Simulation summary

* TiO₂ (P4₂/nmc), at the lattice parameters of HfO₂: PBEsol+U hole mass (harmonic mean over directions) 1.357 m_e; vs experiment: unstrained TiO2 (anatase, I41/amd): hole mass = 0.8 m_e